| Formula | Symmetry | Case | Functional | Remark | Result |
|---|---|---|---|---|---|
| a-Ta2O5 slab with 4.7 surface OH per nm² | - | inhibitor layer of bis(dimethylamino)dimethylsilane (bound by SiMe2(NMe2)2 + H* → SiC4H12N* + C2H7N), simulation cell cross-section 1.27 nm² | HSE06-D3(BJ)//r2SCAN+rVV10 | r2SCAN+rVV10 missed its lab check on layers' densities and losses; one patch of a glass that a learned potential made; the slab has a lower form | θ_sat, until sites run out or further molecules gain over 1.0 eV less than the first 3.1 molecules per nm² |
| In in place of one Si atom 1.9 Å below the Si-terminated NbSi2(10-12) surface | - | - | rev-vdW-DF2 | not fully relaxed | signed vertical distance of In above the clean slab's top atoms -1.84 Å; off-center displacement of In 0.07 Å; shortest In–Si distance 2.67 Å; shortest In–Nb distance 2.70 Å; Bader charge on In -0.07 e; greatest distance moved by a host atom 0.41 Å |
| the gas-phase reaction La(NMe2)3 → LaH(NMe2)2 + MeN=CH2 | - | - | ωB97M(2)//PBE0-D3(BJ) | not checked against measurements | reaction enthalpy at 298 K 190.4 kJ mol⁻¹ |
| gas-phase reaction cyclo[CH(SiCl3)CHCHCHCH] → Cp + SiCl3 | - | - | optB88-vdW//PBE0-D3(BJ) | not checked against measurements | reaction enthalpy at 298 K 286.6 kJ mol⁻¹ |
| Cl⁻ production by DEA to gas-phase ZrCl4(PH3) with ZrCl3(PH3) as the neutral fragment | - | - | r2SCAN-D4//ωB97X-D3(BJ) | not checked against measurements | thermochemical threshold at 0 K 1.15 eV |
| the gas-phase dissociative ionization e⁻ + SeH(NCO) → SeH + NCO⁺ + 2 e⁻ | - | - | B2GP-PLYP-D3(BJ)//ωB97X-D3(BJ) | not checked against measurements | thermochemical threshold at 0 K 14.25 eV |
| a-HfO2 slab with 6.7 surface OH per nm² | - | reaction HfCl4 → HfCl3* + Cl* at a full inhibitor layer of trimethoxy(phenyl)silane (bound by SiPh(OMe)3 + H* → SiC8H11O2* + CH4O; 2.5 per nm²), simulation cell cross-section 1.19 nm² | rev-vdW-DF2//r2SCAN+rVV10 | not checked against measurements; an unconfirmed saddle; one patch of a glass that a learned potential made | TS energy relative to separated reactants 1.22 eV; activation barrier from the adsorbed state 1.95 eV; transition-state energy difference between the inhibited and uninhibited surfaces (inhibited − uninhibited, each at its best site) 2.98 eV |
| wurtzite GaN with Zn on 4.17% of the cation sites and Nb on 2.08% of the cation sites | - | stress-free, one quasi-random Ga45Zn2NbN48 cell | DFT (LDA) | the same calculation in r2SCAN+rVV10 missed its lab check | high-frequency relative permittivity ε∞ perpendicular to c 5.85; εzz^∞ (z ∥ c) 6.07 |
| Mo(NMe2)4 adsorbed on amorphous SiO2 with 4.1 OH per nm² | - | coverage 0.69 per nm², intact | r2SCAN+rVV10 | one small patch, and a learned potential made the glass; the surface is metastable, as it has a lower form; at best metastable, as a reacted form is lower in r2SCAN+rVV10 | E_def,surf 0.35 eV; E(adsorbate in adsorbed geometry) − E(relaxed free adsorbate) 0.27 eV; interaction energy of the deformed adsorbate and surface -1.99 eV; change in nonlocal dispersion energy on adsorption -0.57 eV |
| clean W(110) | - | ordered monolayer of the phosphonic acid C6H6F9O3P (R-PO(OH)2 → RPO3H* + ½ H2, R = 1H,1H,2H,2H-perfluorohexyl), molecular coverage 2.36 nm⁻², 1 per periodic cell | optB88-vdW on rev-vdW-DF2 geometries | this kind of calculation missed its lab check; such changes were mostly too negative; noisy by about 0.05 eV | ΔΦ -1.67 eV |
| the aqueous oxidation of the Si-P bond of SiH2(OH)-PH2 (a cluster model of phosphorus-doped silicon) by peracetic acid | - | 3 further explicit waters, etchant at 1 mol/L, multistep oxidation | ωB97M-V/SMD//B3LYP-D4 | this method missed its lab check | electronic energy of the fourth transition state relative to the separated reactants (Si-O forms) -340.5 kJ/mol; electronic energy of the fourth intermediate relative to the separated reactants (adduct after the oxidant has split) -370.7 kJ/mol; electronic energy of the fifth transition state relative to the separated reactants (Si-P breaks and 2 H transfers) -365.5 kJ/mol; electronic energy ΔE of the product complex referenced to the free reactants -457.9 kJ mol⁻¹ |
| 6-cation-layer brookite TiO2(001) slab in vacuum | - | indexing cell: 9.2 × 5.4 × 5.1 Å, surface substitution: O → 2 F, count on each face: 2 per 50 Å² cell | one-shot HSE06 on r2SCAN+rVV10 orbitals and geometries | not checked against measurements; one-shot gaps come out too wide in this compound; the k-mesh can miss a band edge | electron affinity from the bulk band edge for the surface with the higher vacuum level 4.69 eV; depth of the bulk conduction band minimum below vacuum on the lower-vacuum-level side 4.43 eV |
| O vacancy near the interface of a-Al2O3 on In2O3(001) in the bixbyite (Ia-3) structure | - | 2.5 Å into the bixbyite In2O3 from interface 2, total charge 0, reaction: the O vacancy + H2 → 2 H on its cations | DFT-r2SCAN | one path at one site in one model; not checked against measurements | EIS relative to neutral site + H2(g) 1.05 eV; energy of the transition state with respect to the neutral site plus free H2 1.35 eV; energy change from the isolated neutral site and gaseous H2 to the final state 0.08 eV |
| formation of [Ni(NH3)6]²⁺ from [Ni(NH3)5(H2O)]²⁺ and NH3 in aqueous solution with release of H2O | - | - | PBE0-D3(BJ)/SMD//B3LYP-D4 with no outer waters | the same calculation in ωB97M-V/SMD missed its lab check; the method's mean absolute error on like measurements is 8.8 log units | log stability constant (log₁₀ K) at 25 °C 2.3 |
| α-yttrium dicarbide | - | - | r2SCAN + Boltzmann transport | this method missed its lab check | a-axis electron mean free path at 295 K, ρλ/ρph 6.94 nm; EMFP at 295 K, ∥ c (ρλ product / phonon-limited resistivity) 8.34 nm; electron mean free path along [100], weighted by contribution to the current, at 295 K 7.56 nm; current-weighted electron mean free path along the c axis at 295 K 8.35 nm |
| clean Cu(111) | - | RuO4 adsorbed on a full inhibitor layer of hexanethiol (bound by HexSH → C6H13S* + ½ H2; 6.1 per nm²), less one molecule per cell,, simulation cell cross-section 1.48 nm² | transition-state theory on rev-vdW-DF2//r2SCAN+rVV10 | not checked against measurements; with estimated vibrations | Arrhenius activation energy of molecular desorption at 250 °C 2.32 eV; log10 of the first-order rate constant for molecular desorption in s⁻¹ at 150 °C -10.6; log10 of the first-order rate constant for molecular desorption in s⁻¹ at 250 °C -5.3; log10 of the first-order rate constant for molecular desorption in s⁻¹ at 350 °C -1.7 |
| gas-phase dissociation TiEtCl3 → TiEtCl2 + Cl | - | - | r2SCAN-D4//ωB97X-D3(BJ) | not checked against measurements | bond dissociation energy D_0 4.47 eV |
| NiSi2 | Fm-3m | free-standing 0.62 nm thick (111) film, 6 atomic layers, both faces Si-terminated and cut 0.78 Å above the next Ni layer, with 8 Cl atoms/nm² adsorbed in an ordered layer on the top face | RPBE on rescaled r2SCAN geometries | - | DOS(EF) normalised by the number of atoms in the conductor 0.527 states/(eV atom) |
| reaction OsOF2(g) → OsF2(g) + O(g) | - | - | PBE0-D3(BJ)//ωB97X-D3(BJ) | not checked against measurements | bond dissociation energy D_0 5.39 eV |
| CsCl-type NiAl(110) roughened by a half-monolayer strip of its own atoms between two straight steps | - | neighbouring steps ca. 12.1 Å apart, surface area 70 Å² per cell | r2SCAN + Boltzmann transport | this method missed its lab check on pure metals | 1 − p, with p the Fuchs specularity parameter (0 for specular reflection) 0.578; current-direction-averaged slope of film resistivity versus inverse thickness per surface, thick-film limit 8.00 μΩ cm nm; thick-film resistivity increase times thickness per surface for current along [001], parallel to the steps 5.78 μΩ cm nm; single-surface contribution to Δρ·d in a thick film with [1-10] current transverse to the steps 10.22 μΩ cm nm |
| anatase TiO2:Sr (1 Sr replacing Ti, 1 O vacancy, 16-formula-unit cell) | - | lowest arrangement found, stress-free, space group Pm, the ideal anatase cell's axes a ≤ b, single domain at 0 K and fixed strain | DFT-PBEsol | the same calculation in r2SCAN+rVV10 missed its lab check; the cell is polar, so this may be a frozen ferroelectric's response | large-signal εr (E ∥ b, ±1 MV/cm) 65.3; field-induced polarization along b at 1 MV/cm 5.70 μC/cm²; Wst (1 MV/cm, E ∥ b) 2.66 J/cm³ |
| oxygen adatom on oxygen-precovered ruthenium (0001) (10.1 × 10¹⁴ preadsorbed atoms/cm²) | - | cell cross-section 1.59 nm^2 | optB88-vdW//rev-vdW-DF2 | the same calculation in rev-vdW-DF2 missed its lab check on clean surfaces; the clean surface's cell may differ in width | shift in adsorption energy vs. the clean surface (positive if weaker) 0.81 eV |
| silicon (100) surface in the 2×1 reconstruction with one chlorine atom bonded to each dimer atom | - | surface Cl atom (bonded to Si; level with the surface's top heavy atom; one of 8 alike) | PBEsol ΔSCF on r2SCAN+rVV10 geometries | - | Cl 2p3/2 photoelectron peak position on a vacuum-referenced binding-energy scale calibrated with one experimental line 204.49 eV |
| Pca2₁ HfO2 with 6.25% Ti on the cation sites | - | (111) epitaxial film, biaxial strain of 0%, alloy modelled by one Hf30Ti2O64 SQS, spatially uniform switching via a tetragonal structure | DFT-r2SCAN | not checked against measurements; the tetragonal structure is distorted | polarization switching barrier 76.1 meV per formula unit; ΔE(reversed − initial), same dopant site occupancy 2.1 meV per formula unit; Ps along c (ΔP/2) 51.4 μC/cm² |